Formula, System, Theory, Remark, Result
two-atom system of uncharged N and Na in free space, "lowest-lying state found, unrestricted orbitals", scalar-relativistic r2SCAN, -, net number of unpaired spins (0.7 Å apart) 0.00; net number of unpaired spins (0.8 Å apart) 0.00; net number of unpaired spins (0.9 Å apart) 0.00; net number of unpaired spins (1 Å apart) 0.00; net number of unpaired spins (1.1 Å apart) 0.00; net number of unpaired spins (1.2 Å apart) 0.00
bare molybdenum(110), "reaction HfCl4 → HfCl4* (between the inhibitors) at a full inhibitor layer of trimethoxy(propyl)silane (bound by Si(nPr)(OMe)3 → SiC5H13O2* + CH2O* + ½ H2; 2.0 per nm²), less one molecule per cell,, simulation cell cross-section 1.54 nm²", rev-vdW-DF2//r2SCAN+rVV10, not checked against measurements; the top may be a constrained point on the way into the layer, transition-state energy (relative to the separated reactants) -0.58 eV; activation barrier (from the adsorbed state) 1.81 eV
amorphous InGaZnO4 of low density (5.53 g/cm³), "O atom (bonded to 2 In and 1 Zn; 2.88 Å from the defect) at an O vacancy (charge +2; the missing O was bonded to 2 In and 1 Zn; nearest metals In at 2.2 Å, In at 2.4 Å, Zn at 2.6 Å, Zn at 3.7 Å and Zn at 3.7 Å)", r2SCAN, such values missed their lab check; a learned potential made the glass, quadrupole coupling C_Q of ¹⁷O 4.53 MHz; field-gradient asymmetry η 0.81
Si2H6(ads) on bare β-phase Ga2O3(010), "adsorbed as the whole molecule, 0.73 per square nanometre", rev-vdW-DF2//r2SCAN+rVV10, "not checked against measurements; the surface is metastable, as it has a lower form; at best metastable, as a reacted form is lower in r2SCAN+rVV10", adsorption energy (negative if bound) -0.88 eV